Calculations on an In atom (bonded to 6 O; 2.67 Å from the defect) at an O vacancy holding two H (charge +2; as one H on metal and a hydroxyl; the missing O was bonded to 1 In, 2 Ga and 1 Zn; nearest metals Ga at 1.8 Å, Ga at 2.3 Å, In at 2.4 Å, Zn at 2.8 Å and Ga at 3.4 Å) in amorphous indium gallium zinc oxide with an atomic ratio of In:Ga:Zn = 2:3:1 with r2SCAN meta-GGA (remark: such values missed their lab check, which had only other elements; a learned potential made the glass) yield a ¹¹⁵In quadrupolar coupling constant C_Q of 243 MHz and an asymmetry parameter η of the electric field gradient tensor of 0.18.
Calculations on an In atom (bonded to 6 O at 2.08 to 2.49 Å) in amorphous InGaO_x (In/Ga = 1/1) (pristine structure from quench run 6) with LAK on r²SCAN geometries (remark: such values missed their lab check, which had only other elements; a learned potential made the glass) yield a ¹¹⁵In quadrupolar coupling constant C_Q of -213 MHz.
Calculations on an In atom (bonded to 5 O; to 6 O without the defect; 2.39 Å from the defect) at an O vacancy (charge 0; the missing O was bonded to 2 In and 1 Ga; nearest metals In at 1.7 Å, Ga at 1.9 Å, In at 2.4 Å, In at 3.4 Å and In at 3.4 Å) in amorphous In-Ga oxide (In:Ga = 2:1) with r2SCAN meta-GGA (remark: such values missed their lab check, which had only other elements; a learned potential made the glass; it may ionize in a larger cell; the sign means little, as η is near 1) yield a ¹¹⁵In quadrupolar coupling constant C_Q of -264 MHz and an asymmetry parameter η of the electric field gradient tensor of 0.99.
Calculations on an In atom (with a share of the trapped electrons; neighbours O at 2.13, 2.16, 2.16 and 2.17 Å; nearest metal In at 3.06 Å; 2.77 Å from the defect) at interstitial H (charge -1; as a hydroxyl; nearest metals Ga at 2.4 Å, In at 2.8 Å, Ga at 2.9 Å, Ga at 3.1 Å and Ga at 3.4 Å) in amorphous In-Ga oxide (In:Ga = 1:2) with r2SCAN meta-GGA (remark: such values missed their lab check, which had only other elements; a learned potential made the glass; metals trap two of the electrons, and in HSE06 such forms are almost never as stable as charge +1; the sign means little, as η is near 1) yield a ¹¹⁵In quadrupolar coupling constant C_Q of 151 MHz and an asymmetry parameter η of the electric field gradient tensor of 0.99.
With LAK on r²SCAN geometries, we obtain for an In atom (bonded to 6 O at 2.05 to 2.38 Å) in amorphous InZnO_x (In/Zn = 2/1) (pristine structure from quench run 3) (remark: such values missed their lab check, which had only other elements; a learned potential made the glass) a ¹¹⁵In quadrupolar coupling constant C_Q of 200 MHz.
With HSE06 on r²SCAN geometries, we obtain for an In atom (bonded to 6 O; to 5 O without the defect; 3.76 Å from the defect) at an O vacancy with one H 2.3 Å away (charge -1; as H on metal; the missing O was bonded to 3 In; the metals nearest to the vacant site are In at 1.3 Å, In at 2.0 Å, In at 2.5 Å, In at 3.7 Å and In at 3.8 Å) in amorphous InGaO_x (In/Ga = 3/1) (remark: such values missed their lab check, which had only other elements; a learned potential made the glass; the structure isn't a minimum in HSE06; it may ionize in a larger cell; metals trap two of the electrons, and in HSE06 such forms are almost never as stable as charge +1) a ¹¹⁵In quadrupolar coupling constant C_Q of -364 MHz.
Calculations on an In atom (bonded to 5 O; 3.45 Å from the defect) at an O vacancy (charge +2; the missing O was bonded to 1 In and 2 Ga; nearest metals In at 2.4 Å, Ga at 2.4 Å, Zn at 2.7 Å, Zn at 2.8 Å and Zn at 3.0 Å) in amorphous indium gallium zinc oxide with an atomic ratio of In:Ga:Zn = 1:2:1 with HSE06 on r²SCAN geometries (remark: such values missed their lab check, which had only other elements; a learned potential made the glass) yield a ¹¹⁵In quadrupolar coupling constant C_Q of -253 MHz.
With r2SCAN meta-GGA, we obtain for an In atom (bonded to 6 O; 3.85 Å from the defect) at an O vacancy holding two H (charge 0; as two H on metals; the missing O was bonded to 3 In; nearest metals In at 2.0 Å, In at 2.3 Å, In at 2.5 Å, Zn at 2.9 Å and In at 3.4 Å) in amorphous In-Zn oxide (In:Zn = 5:1) (remark: such values missed their lab check, which had only other elements; a learned potential made the glass; the sign means little, as η is near 1) a ¹¹⁵In quadrupolar coupling constant C_Q of 186 MHz and an asymmetry parameter η of the electric field gradient tensor of 0.98.
Calculations on an In atom (bonded to 5 O; 3.81 Å from the defect) at interstitial H (charge -1; as a hydroxyl; nearest metals Ga at 2.4 Å, Ga at 2.5 Å, In at 2.5 Å, Ga at 3.3 Å and Ga at 3.5 Å) in amorphous In-Ga-Zn oxide (In:Ga:Zn = 1:4:1) with LAK on r²SCAN geometries (remark: such values missed their lab check, which had only other elements; a learned potential made the glass; the structure isn't a minimum in HSE06; metals trap two of the electrons, and in HSE06 such forms are almost never as stable as charge +1; includes a lasting rearrangement of the glass; the sign means little, as η is near 1) yield a ¹¹⁵In quadrupolar coupling constant C_Q of 166 MHz.
With r2SCAN meta-GGA, we obtain for an In atom (bonded to 5 O; 3.27 Å from the defect) at an O vacancy (charge +2; the missing O was bonded to 1 In, 1 Ga and 1 Zn; nearest metals Zn at 1.8 Å, Ga at 2.0 Å, In at 2.6 Å, In at 3.3 Å and In at 3.4 Å) in amorphous indium gallium zinc oxide with an atomic ratio of In:Ga:Zn = 3:1:2 (remark: such values missed their lab check, which had only other elements; a learned potential made the glass; the structure isn't a minimum in HSE06) a ¹¹⁵In quadrupolar coupling constant C_Q of 104 MHz and an asymmetry parameter η of the electric field gradient tensor of 0.73.
With LAK on r²SCAN geometries, we obtain for an In atom (bonded to 5 O; 3.61 Å from the defect) at an O vacancy with one H 2.5 Å away (charge -1; as H on metal; the missing O was bonded to 3 In and 1 Zn; the metals nearest to the vacant site are In at 1.6 Å, In at 1.8 Å, Zn at 2.7 Å, In at 2.7 Å and In at 3.3 Å) in amorphous indium gallium zinc oxide with an atomic ratio of In:Ga:Zn = 5:1:3 (remark: such values missed their lab check, which had only other elements; a learned potential made the glass; metals trap two of the electrons, and in HSE06 such forms are almost never as stable as charge +1) a ¹¹⁵In quadrupolar coupling constant C_Q of 401 MHz.
Calculations on an In atom (bonded to 5 O at 2.06 to 2.28 Å) in amorphous In-Ga-Zn oxide (In:Ga:Zn = 3:1:1) (defect-free, quenched sample 6) with r²SCAN with semicore states (remark: such values missed their lab check, which had only other elements; a learned potential made the glass) yield a ¹¹⁵In quadrupolar coupling constant C_Q of -328 MHz.
Calculations on an In atom (bonded to 5 O at 2.10 to 2.20 Å) in amorphous In-Ga oxide (In:Ga = 1:5) (defect-free, quenched sample 4) with LAK on r²SCAN geometries (remark: such values missed their lab check, which had only other elements; a learned potential made the glass; the sign means little, as η is near 1) yield a ¹¹⁵In quadrupolar coupling constant C_Q of 148 MHz.
With LAK on r²SCAN geometries, we obtain for an In atom (bonded to 6 O; to 5 O without the defect; 3.85 Å from the defect) at interstitial H (charge -1; as a hydroxyl; nearest metals Zn at 2.4 Å, Zn at 2.4 Å, Zn at 2.4 Å, Zn at 2.4 Å and In at 2.5 Å) in amorphous In-Zn oxide (In:Zn = 1:2) (remark: such values missed their lab check, which had only other elements; a learned potential made the glass; it may ionize in a larger cell; metals trap two of the electrons, and in HSE06 such forms are almost never as stable as charge +1) a ¹¹⁵In quadrupolar coupling constant C_Q of -165 MHz.
Calculations on an In atom (bonded to 6 O at 2.08 to 2.45 Å) in amorphous InZnO_x (In/Zn = 1/1) (pristine structure from quench run 5) with r²SCAN with semicore states (remark: such values missed their lab check, which had only other elements; a learned potential made the glass) yield a ¹¹⁵In quadrupolar coupling constant C_Q of 175 MHz.
With LAK on r²SCAN geometries, we obtain for an In atom (with a share of the trapped electrons; neighbours O at 2.15, 2.21, 2.27, 2.36 and 2.36 Å; nearest metal In at 2.74 Å; 2.72 Å from the defect) at interstitial H (charge -1; as a hydroxyl; nearest metals Ga at 2.4 Å, In at 2.6 Å, In at 2.7 Å, In at 2.7 Å and In at 3.2 Å) in amorphous In-Ga-Zn oxide (In:Ga:Zn = 10:1:1) (remark: such values missed their lab check, which had only other elements; a learned potential made the glass; metals trap two of the electrons, and in HSE06 such forms are almost never as stable as charge +1; includes a lasting rearrangement of the glass) a ¹¹⁵In quadrupolar coupling constant C_Q of 189 MHz and an asymmetry parameter η of the electric field gradient tensor of 0.59.
Calculations on an In atom (bonded to 5 O; to 6 O without the defect; 2.16 Å from the defect) at an O vacancy (charge 0; the missing O was bonded to 1 In, 2 Ga and 1 Zn; nearest metals Ga at 1.6 Å, Ga at 1.6 Å, In at 2.2 Å, Zn at 2.4 Å and In at 3.7 Å) in amorphous indium gallium zinc oxide with an atomic ratio of In:Ga:Zn = 2:1:1 with HSE06 on r²SCAN geometries (remark: such values missed their lab check, which had only other elements; a learned potential made the glass; the sign means little, as η is near 1) yield a ¹¹⁵In quadrupolar coupling constant C_Q of -219 MHz.
With LAK on r²SCAN geometries, we obtain for an In atom (bonded to 6 O; 3.28 Å from the defect) at an O vacancy holding two H (charge +2; as one H on metal and a hydroxyl; the missing O was bonded to 4 In; nearest metals In at 2.1 Å, In at 2.1 Å, In at 2.4 Å, In at 2.6 Å and In at 3.5 Å) in amorphous In2O3 (remark: such values missed their lab check, which had only other elements; a learned potential made the glass) a ¹¹⁵In quadrupolar coupling constant C_Q of -136 MHz.
With r²SCAN with semicore states, we obtain for an In atom (bonded to 5 O at 2.14 to 2.16 Å) in amorphous indium gallium zinc oxide with an atomic ratio of In:Ga:Zn = 2:1:3 (pristine structure from quench run 5) (remark: such values missed their lab check, which had only other elements; a learned potential made the glass) a ¹¹⁵In quadrupolar coupling constant C_Q of 263 MHz.
With HSE06 on r²SCAN geometries, we obtain for an In atom (with a share of the trapped electrons; neighbours O at 2.14, 2.26, 2.31 and 2.35 Å; nearest metal In at 3.37 Å; 4.13 Å from the defect) at interstitial H (charge -1; as a hydroxyl; nearest metals Zn at 2.3 Å, In at 2.6 Å, In at 2.6 Å, Zn at 2.9 Å and In at 3.0 Å) in amorphous indium gallium zinc oxide with an atomic ratio of In:Ga:Zn = 4:1:1 (remark: such values missed their lab check, which had only other elements; a learned potential made the glass; it may ionize in a larger cell; metals trap two of the electrons, and in HSE06 such forms are almost never as stable as charge +1) a ¹¹⁵In quadrupolar coupling constant C_Q of -182 MHz and an asymmetry parameter η of the electric field gradient tensor of 0.39.
Calculations on an In atom (bonded to 5 O; 3.81 Å from the defect) at interstitial H (charge +1; as a hydroxyl; nearest metals Zn at 2.5 Å, Zn at 2.5 Å, Zn at 2.5 Å, Zn at 2.6 Å and Zn at 2.8 Å) in amorphous indium gallium zinc oxide with an atomic ratio of In:Ga:Zn = 5:1:6 with r2SCAN meta-GGA (remark: such values missed their lab check, which had only other elements; a learned potential made the glass; includes a lasting rearrangement of the glass) yield a ¹¹⁵In quadrupolar coupling constant C_Q of 185 MHz and an asymmetry parameter η of the electric field gradient tensor of 0.40.
Calculations on an In atom (bonded to 6 O; 3.12 Å from the defect) at an O vacancy with one H 2.7 Å away (charge -1; as H on metal; the missing O was bonded to 1 In, 1 Ga and 1 Zn; the metals nearest to the vacant site are In at 1.3 Å, Ga at 1.6 Å, Zn at 2.7 Å, In at 3.1 Å and Ga at 3.4 Å) in amorphous InGaZnO4 cooled from the melt at 270 K/ps with LAK on r²SCAN geometries (remark: such values missed their lab check, which had only other elements; a learned potential made the glass; metals trap two of the electrons, and in HSE06 such forms are almost never as stable as charge +1) yield a ¹¹⁵In quadrupolar coupling constant C_Q of 184 MHz.
Calculations on an In atom (with a share of the trapped electrons; neighbours O at 2.12, 2.21, 2.22 and 2.34 Å; H at 2.11 Å; nearest metal Ga at 2.53 Å; 1.82 Å from the defect) at an O vacancy holding one H (charge -1; as H on metal; the missing O was bonded to 2 In and 1 Ga; nearest metals Ga at 1.7 Å, In at 1.8 Å, In at 2.2 Å, Ga at 3.1 Å and Ga at 3.4 Å) in amorphous indium gallium zinc oxide with an atomic ratio of In:Ga:Zn = 3:2:1 with r2SCAN meta-GGA (remark: such values missed their lab check, which had only other elements; a learned potential made the glass; it may ionize in a larger cell; metals trap two of the electrons, and in HSE06 such forms are almost never as stable as charge +1) yield a ¹¹⁵In quadrupolar coupling constant C_Q of -297 MHz and an asymmetry parameter η of the electric field gradient tensor of 0.68.
Calculations on an In atom (with a share of the trapped electrons; neighbours O at 2.11, 2.18 and 2.25 Å; nearest metal In at 2.89 Å; 4.06 Å from the defect) at interstitial H (charge -1; as a hydroxyl; nearest metals Zn at 2.4 Å, In at 2.5 Å, Zn at 2.7 Å, In at 2.9 Å and In at 3.0 Å) in amorphous indium gallium zinc oxide with an atomic ratio of In:Ga:Zn = 2:1:2 with HSE06 on r²SCAN geometries (remark: such values missed their lab check, which had only other elements; a learned potential made the glass; it may ionize in a larger cell; metals trap two of the electrons, and in HSE06 such forms are almost never as stable as charge +1) yield a ¹¹⁵In quadrupolar coupling constant C_Q of -332 MHz and an asymmetry parameter η of the electric field gradient tensor of 0.76.
Calculations on an In atom (bonded to 5 O; 2.95 Å from the defect) at an O vacancy holding two H (charge +2; as one H on metal and a hydroxyl; the missing O was bonded to 3 In and 1 Zn; nearest metals Zn at 1.7 Å, In at 2.0 Å, In at 2.6 Å, In at 3.0 Å and In at 3.6 Å) in amorphous In-Zn oxide (In:Zn = 1:3) with r2SCAN meta-GGA (remark: such values missed their lab check, which had only other elements; a learned potential made the glass) yield a ¹¹⁵In quadrupolar coupling constant C_Q of -282 MHz and an asymmetry parameter η of the electric field gradient tensor of 0.61.